Calculations on PtSn₃Te₈ in C2/m, #12 with PBE+D3(BJ) yield a formation energy of -0.21 eV/atom.

With PBE, we obtain for Ti₄Co₂Si₂Ge₃ in Ibam, #72 a formation energy of -0.56 eV/atom.

With LDA, we obtain for TaSnSe4 in P2/m a formation energy of -0.55 eV/atom.

With PBE, we obtain for Al₅GaP₅Sb in Cm, #8 a formation energy of -0.49 eV/atom.

Calculations on 2H-gallium monoarsenide with LDA yield a formation energy of -0.31 eV/atom. Experiment gives GaAs (F-43m) a formation enthalpy of -71 kJ/mol (298 K).

With rev-vdW-DF2, we obtain for Ge4Se3S in Cmc21 a formation energy of -0.28 eV/atom.

With PBEsol, we obtain for NaInSnO4 in Pmc21 (remark: doubtful: it includes the strain energy of another functional's geometry) a formation energy of -1.72 eV/atom.

With PBE, we obtain for CrZnTe₂ in Pmmm, #47 (remark: not the ground state; doubtful: it includes the strain energy of another functional's geometry) a formation energy of -0.09 eV/atom.

Calculations on AlScLa₂Se₆ in P4/mmm, #123 with r2SCAN yield a formation energy of -1.57 eV/atom.

Calculations on TiIrCoRuSi₈ in Pmm2, #25 with PBE (remark: doubtful: it includes the strain energy of another functional's geometry) yield a formation energy of -0.34 eV/atom.

With PET-OMat-S (machine-learned potential), we obtain for CrMo₃N₄ in C2/m, #12 a formation energy of -0.50 eV/atom.

Calculations on VCoBa₂O₆ in P3̄m1, #164 with PBE+U yield a formation energy of -2.54 eV/atom.

With PBE, we obtain for Mn2CuAl in Pmmm (remark: doubtful: it includes the strain energy of another functional's geometry) a formation energy of -0.02 eV/atom.

Calculations on Cu₂SnCdS₄ in C2, #5 with r²SCAN+D3(BJ) (remark: doubtful: it includes the strain energy of another functional's geometry) yield a formation energy of -0.40 eV/atom.

With PET-MAD-S 1.6 (machine-learned potential), we obtain for indium(II) telluride in C2/m, #12 (remark: doubtful: it includes the strain energy of another functional's geometry) a formation energy of -0.42 eV/atom. Measurements on InTe (I4/mcm) find a formation enthalpy of -17.2 kcal/mol (298 K).

Calculations on lead(II) chromate in Pnma, #62 with PBEsol yield a formation energy of -1.71 eV/atom. In the lab, PbCrO4 (P21/c) shows a formation enthalpy of -930.9 kJ/mol (298.15 K).

With PBE, we obtain for Ti₄SiGe₃ in Pmm2, #25 (remark: doubtful: it includes the strain energy of another functional's geometry) a formation energy of -0.40 eV/atom.

With PBE, we obtain for Al₅CuCo₂ in Pm, #6 a formation energy of -0.23 eV/atom.

With PBEsol, we obtain for lutetium orthotantalate in P4̄m2, #115 a formation energy of -3.25 eV/atom.

With LDA, we obtain for ScGe₂GaTe₅ in P3m1, #156 (remark: doubtful: it includes the strain energy of another functional's geometry) a formation energy of -0.40 eV/atom.

Calculations on Sn₂LaRbO₆ in P4/mmm, #123 with PBEsol yield a formation energy of -2.22 eV/atom.

Calculations on In₂PSb in P4̄m2, #115 with PBEsol yield a formation energy of -0.09 eV/atom.

Calculations on Mn₄MgO₈ in R3̄m, #166 (ferromagnetically ordered) with r2SCAN (remark: doubtful: it includes the strain energy of another functional's geometry) yield a formation energy of -2.10 eV/atom.

Calculations on WHfO₅ in I4mm, #107 with PBEsol (remark: doubtful: it includes the strain energy of another functional's geometry) yield a formation energy of -2.63 eV/atom.